DFT results

A15 Ti3Ir / PBEsol / density of states within about 0.2 eV of the Fermi level 1.344 states/eV per atom